First-principles data

| formula | space group | functional | maximum atom-resolved spin moment [Bohr magnetons] |
|---|---|---|---|
| tetragonal HgMnC4N4S4 | #82 | AM05 | 3.788 |